When Ba2NpAmO6 [Fm-3m, no. 225] is calculated with DFT-r2SCAN, the absolute local spin moment on Np including SOC is 1.74 μ_B and the absolute local spin moment on Am including SOC is 4.97 μ_B. When KNiNpSe3 [P21/m, no. 11] is calculated with r²SCAN+rVV10, the absolute local spin moment on Ni including SOC is 1.10 μ_B, the absolute local spin moment on Np including SOC is 3.23 μ_B and the absolute local spin moment on Se including SOC is 0.11 μ_B.